Relaxed structures from a DFT study of an SnS-type monolayer of Sn2STe (Sn and S above, Sn and Te below)

They can include metastable forms, forms that only their symmetry keeps from distorting, and reference structures, such as a clean host or a free molecule. Many lattices were held, and may come from another functional.

A free-standing sheet (1 S, 2 Sn and 1 Te atoms), loosely relaxed in r2SCAN+rVV10 with the lattice free:
4
Lattice="4.6703 0 0 0 4.2266 0 0 0 18" pbc="T T F"
Te 0.017 0 7.64
Sn 2.563 2.113 7.662
S 2.304 2.113 10.211
Sn 0.627 0 10.486

A free-standing sheet (1 S, 2 Sn and 1 Te atoms), relaxed in r2SCAN+rVV10 with the lattice free:
4
Lattice="4.6997 0 0 0 4.2119 0 0 0 17" pbc="T T F"
Te 0.007 0 7.084
Sn 2.592 2.106 7.092
S 2.311 2.106 9.642
Sn 0.637 0 9.928

A free-standing sheet (1 S, 2 Sn and 1 Te atoms), relaxed in r2SCAN+rVV10:
4
Lattice="4.6997 0 0 0 4.2119 0 0 0 17" pbc="T T F"
Te 0.212 0 6.991
Sn 2.562 2.106 7.184
S 2.562 2.106 9.711
Sn 0.212 0 9.837

A free-standing sheet (1 S, 2 Sn and 1 Te atoms), relaxed in r2SCAN+rVV10:
4
Lattice="4.6997 0 0 0 4.2119 0 0 0 17" pbc="T T F"
Te 0.007 0 7.078
Sn 2.591 2.106 7.087
S 2.312 2.106 9.637
Sn 0.637 0 9.921

A free-standing sheet (1 S, 2 Sn and 1 Te atoms), relaxed in r2SCAN+rVV10:
4
Lattice="4.6997 0 0 0 4.2119 0 0 0 17" pbc="T T F"
Te 1.226 0 6.646
Sn 2.816 2.106 7.897
Sn 0.032 0 9.361
S 1.472 2.106 10.096

A free-standing sheet (1 S, 2 Sn and 1 Te atoms), relaxed in r2SCAN+rVV10 with the lattice free:
4
Lattice="4.3549 0 0 0 4.3549 0 0 0 17" pbc="T T F"
Te 0.196 0 6.974
Sn 2.374 2.177 7.178
S 2.374 2.177 9.722
Sn 0.196 0 9.849

A free-standing sheet (1 S, 2 Sn and 1 Te atoms), relaxed in r2SCAN+rVV10 with the lattice free:
4
Lattice="4.4108 0.0292 0 0.0292 4.4108 0 0 0 17" pbc="T T F"
Te 0.132 4.316 7.032
Sn 2.403 2.205 7.123
S 2.291 2.094 9.677
Sn 0.438 0.24 9.89

A free-standing sheet (1 S, 2 Sn and 1 Te atoms), relaxed in r2SCAN+rVV10:
4
Lattice="4.6997 0 0 0 4.2119 0 0 0 17" pbc="T T F"
Te 0.212 4.093 7.024
Sn 2.562 2.062 7.149
S 2.562 1.909 9.68
Sn 0.212 0.36 9.869

A free-standing sheet (1 S, 2 Sn and 1 Te atoms), relaxed in r2SCAN+rVV10 while held at one point of the path of reversal:
4
Lattice="4.6997 0 0 0 4.2119 0 0 0 17" pbc="T T F"
Te 0.212 0 6.988
Sn 2.601 2.106 7.179
S 2.408 2.106 9.713
Sn 0.326 0 9.842

A free-standing sheet (1 S, 2 Sn and 1 Te atoms), relaxed in r2SCAN+rVV10 while held at one point of the path of reversal:
4
Lattice="4.6997 0 0 0 4.2119 0 0 0 17" pbc="T T F"
Te 0.211 4.092 7.066
Sn 2.562 2.062 7.189
S 2.562 1.908 9.72
Sn 0.212 0.361 9.909

A free-standing sheet (1 S, 2 Sn and 1 Te atoms), relaxed in r2SCAN with the lattice free:
4
Lattice="4.8109 0 0 0 4.2026 0 0 0 17" pbc="T T F"
Sn 2.686 2.101 7.144
Te 4.79 0 7.167
S 2.338 2.101 9.689
Sn 0.675 0 10

A free-standing sheet (1 S, 2 Sn and 1 Te atoms), relaxed in r2SCAN:
4
Lattice="4.8109 0 0 0 4.2026 0 0 0 17" pbc="T T F"
Te 0.217 0 6.992
Sn 2.622 2.101 7.186
S 2.622 2.101 9.706
Sn 0.217 0 9.829

A free-standing sheet (1 S, 2 Sn and 1 Te atoms), relaxed in r2SCAN:
4
Lattice="4.8109 0 0 0 4.2026 0 0 0 17" pbc="T T F"
Te 4.789 0 7.098
Sn 2.685 2.101 7.069
S 2.338 2.101 9.616
Sn 0.676 0 9.93

A free-standing sheet (1 S, 2 Sn and 1 Te atoms), relaxed in r2SCAN:
4
Lattice="4.8109 0 0 0 4.2026 0 0 0 17" pbc="T T F"
Te 1.275 0 6.65
Sn 2.865 2.101 7.915
Sn 0.046 0 9.344
S 1.492 2.101 10.09

A free-standing sheet (1 S, 2 Sn and 1 Te atoms), relaxed in r2SCAN with the lattice free:
4
Lattice="4.3759 0 0 0 4.3759 0 0 0 17" pbc="T T F"
Te 0.197 0 6.974
Sn 2.385 2.188 7.175
S 2.385 2.188 9.718
Sn 0.197 0 9.847

A free-standing sheet (1 S, 2 Sn and 1 Te atoms), relaxed in r2SCAN with the lattice free:
4
Lattice="4.4396 0.0324 0 0.0324 4.4396 0 0 0 17" pbc="T T F"
Te 0.13 4.339 7.034
Sn 2.424 2.226 7.118
S 2.299 2.1 9.671
Sn 0.451 0.252 9.89

A free-standing sheet (1 S, 2 Sn and 1 Te atoms), relaxed in r2SCAN:
4
Lattice="4.8109 0 0 0 4.2026 0 0 0 17" pbc="T T F"
Te 0.217 4.079 7.028
Sn 2.622 2.057 7.153
S 2.622 1.882 9.674
Sn 0.217 0.388 9.859

A free-standing sheet (1 S, 2 Sn and 1 Te atoms), relaxed in r2SCAN while held at one point of the path of reversal:
4
Lattice="4.8109 0 0 0 4.2026 0 0 0 17" pbc="T T F"
Te 0.317 0 6.971
Sn 2.522 2.101 7.18
S 2.463 2.101 9.726
Sn 0.376 0 9.837

A free-standing sheet (1 S, 2 Sn and 1 Te atoms), relaxed in r2SCAN while held at one point of the path of reversal:
4
Lattice="4.8109 0 0 0 4.2026 0 0 0 17" pbc="T T F"
Te 0.217 4.077 7.074
Sn 2.622 2.058 7.194
S 2.622 1.881 9.716
Sn 0.217 0.389 9.904

A free-standing sheet (1 S, 2 Sn and 1 Te atoms), relaxed in PBEsol with the lattice free:
4
Lattice="4.4964 0 0 0 4.2466 0 0 0 17" pbc="T T F"
Te 0.076 0 7.051
Sn 2.43 2.123 7.236
S 2.262 2.123 9.791
Sn 0.539 0 9.922

A free-standing sheet (1 S, 2 Sn and 1 Te atoms), relaxed in PBEsol:
4
Lattice="4.4964 0 0 0 4.2466 0 0 0 17" pbc="T T F"
Te 0.203 0 7.022
Sn 2.451 2.123 7.302
S 2.451 2.123 9.84
Sn 0.203 0 9.889

A free-standing sheet (1 S, 2 Sn and 1 Te atoms), relaxed in PBEsol:
4
Lattice="4.4964 0 0 0 4.2466 0 0 0 17" pbc="T T F"
Te 0.076 0 7.064
Sn 2.431 2.123 7.249
S 2.262 2.123 9.805
Sn 0.538 0 9.935

A free-standing sheet (1 S, 2 Sn and 1 Te atoms), relaxed in PBEsol:
4
Lattice="4.4964 0 0 0 4.2466 0 0 0 17" pbc="T T F"
Te 1.121 0 6.646
Sn 2.729 2.123 7.847
Sn 0.013 0 9.406
S 1.444 2.123 10.102

A free-standing sheet (1 S, 2 Sn and 1 Te atoms), relaxed in PBEsol with the lattice free:
4
Lattice="4.3088 0 0 0 4.3088 0 0 0 17" pbc="T T F"
Te 0.194 0 7.008
Sn 2.349 2.154 7.303
S 2.349 2.154 9.848
Sn 0.194 0 9.894

A free-standing sheet (1 S, 2 Sn and 1 Te atoms), relaxed in PBEsol with the lattice free:
4
Lattice="4.3504 0.0258 0 0.0258 4.3504 0 0 0 17" pbc="T T F"
Te 0.153 4.282 7.043
Sn 2.366 2.171 7.268
S 2.277 2.082 9.823
Sn 0.39 0.195 9.919

A free-standing sheet (1 S, 2 Sn and 1 Te atoms), relaxed in PBEsol:
4
Lattice="4.4964 0 0 0 4.2466 0 0 0 17" pbc="T T F"
Te 0.203 4.153 7.049
Sn 2.451 2.092 7.271
S 2.451 1.962 9.819
Sn 0.203 0.286 9.915

A free-standing sheet (1 S, 2 Sn and 1 Te atoms), relaxed in PBEsol while held at one point of the path of reversal:
4
Lattice="4.4964 0 0 0 4.2466 0 0 0 17" pbc="T T F"
Te 0.177 0 7.027
Sn 2.485 2.123 7.291
S 2.291 2.123 9.835
Sn 0.354 0 9.901

A free-standing sheet (1 S, 2 Sn and 1 Te atoms), relaxed in PBEsol while held at one point of the path of reversal:
4
Lattice="4.4964 0 0 0 4.2466 0 0 0 17" pbc="T T F"
Te 0.159 0.052 7.061
Sn 2.467 2.142 7.303
S 2.318 2.206 9.852
Sn 0.362 4.093 9.932

A free-standing sheet (1 S, 2 Sn and 1 Te atoms), relaxed in PBEsol:
4
Lattice="4.4964 0 0 0 4.2466 0 0 0 17" pbc="T T F"
Te 0.33 0 7.064
Sn 2.471 2.123 7.249
S 2.64 2.123 9.804
Sn 4.363 0 9.936

A free-standing sheet (1 S, 2 Sn and 1 Te atoms), relaxed in LDA with the lattice free:
4
Lattice="4.4412 0 0 0 4.2117 0 0 0 17" pbc="T T F"
Te 0.077 0 7.06
Sn 2.402 2.106 7.24
S 2.242 2.106 9.782
Sn 0.52 0 9.918

A free-standing sheet (1 S, 2 Sn and 1 Te atoms), relaxed in LDA:
4
Lattice="4.4412 0 0 0 4.2117 0 0 0 17" pbc="T T F"
Te 0.2 0 7.032
Sn 2.421 2.106 7.3
S 2.421 2.106 9.827
Sn 0.2 0 9.887

A free-standing sheet (1 S, 2 Sn and 1 Te atoms), relaxed in LDA:
4
Lattice="4.4412 0 0 0 4.2117 0 0 0 17" pbc="T T F"
Te 0.077 0 7.071
Sn 2.403 2.106 7.252
S 2.241 2.106 9.794
Sn 0.52 0 9.929

A free-standing sheet (1 S, 2 Sn and 1 Te atoms), relaxed in LDA:
4
Lattice="4.4412 0 0 0 4.2117 0 0 0 17" pbc="T T F"
Te 1.096 0 6.663
Sn 2.71 2.106 7.837
Sn 4.44 0 9.416
S 1.437 2.106 10.084

A free-standing sheet (1 S, 2 Sn and 1 Te atoms), relaxed in LDA with the lattice free:
4
Lattice="4.2707 0 0 0 4.2707 0 0 0 17" pbc="T T F"
Te 0.192 0 7.019
Sn 2.328 2.135 7.302
S 2.328 2.135 9.834
Sn 0.192 0 9.89

A free-standing sheet (1 S, 2 Sn and 1 Te atoms), relaxed in LDA with the lattice free:
4
Lattice="4.3072 0.0234 0 0.0234 4.3072 0 0 0 17" pbc="T T F"
Te 0.15 4.241 7.05
Sn 2.344 2.151 7.271
S 2.258 2.065 9.812
Sn 0.377 0.184 9.913

A free-standing sheet (1 S, 2 Sn and 1 Te atoms), relaxed in LDA:
4
Lattice="4.4412 0 0 0 4.2117 0 0 0 17" pbc="T T F"
Te 0.2 4.12 7.055
Sn 2.421 2.079 7.273
S 2.421 1.954 9.807
Sn 0.2 0.27 9.91

A free-standing sheet (1 S, 2 Sn and 1 Te atoms), relaxed in LDA while held at one point of the path of reversal:
4
Lattice="4.4412 0 0 0 4.2117 0 0 0 17" pbc="T T F"
Te 0.17 0 7.037
Sn 2.455 2.106 7.289
S 2.266 2.106 9.821
Sn 0.35 0 9.898

A free-standing sheet (1 S, 2 Sn and 1 Te atoms), relaxed in LDA while held at one point of the path of reversal:
4
Lattice="4.4412 0 0 0 4.2117 0 0 0 17" pbc="T T F"
Te 0.157 0.046 7.064
Sn 2.44 2.121 7.301
S 2.287 2.175 9.836
Sn 0.357 4.082 9.923

A free-standing sheet (1 S, 2 Sn and 1 Te atoms), relaxed in LDA:
4
Lattice="4.4412 0 0 0 4.2117 0 0 0 17" pbc="T T F"
Te 0.323 0 7.071
Sn 2.439 2.106 7.252
S 2.6 2.106 9.793
Sn 4.321 0 9.929

A free-standing sheet (4 S, 8 Sn and 4 Te atoms), loosely relaxed in r2SCAN+rVV10:
16
Lattice="9.3995 0 0 0 8.4239 0 0 0 17" pbc="T T F"
Sn 7.195 2.041 7.103
Sn 2.5 2.057 7.103
Te 0.309 4.154 7.056
Te 4.68 4.157 7.054
Sn 2.496 6.253 7.103
Sn 7.2 6.269 7.103
Te 5.009 8.366 7.055
Te 9.38 8.369 7.055
S 2.497 1.806 9.655
S 7.192 2.294 9.656
S 7.196 6.018 9.655
S 2.494 6.505 9.655
Sn 5.308 4.158 9.905
Sn 9.082 4.155 9.906
Sn 0.61 8.369 9.905
Sn 4.383 8.367 9.906

A free-standing sheet (4 S, 8 Sn and 4 Te atoms), loosely relaxed in r2SCAN+rVV10:
16
Lattice="9.3995 0 0 0 8.4239 0 0 0 17" pbc="T T F"
Te 4.78 0.208 7.038
Te 4.78 4.162 7.038
Te 0.08 4.42 7.034
Te 0.081 8.374 7.041
Sn 2.236 2.186 7.209
Sn 7.373 2.187 7.218
Sn 2.674 6.398 7.218
Sn 6.936 6.397 7.208
S 1.99 2.189 9.775
S 7.6 2.189 9.788
S 2.901 6.397 9.788
S 6.69 6.397 9.774
Sn 0.095 0.309 9.936
Sn 0.096 4.07 9.931
Sn 4.796 4.516 9.934
Sn 4.796 8.276 9.934
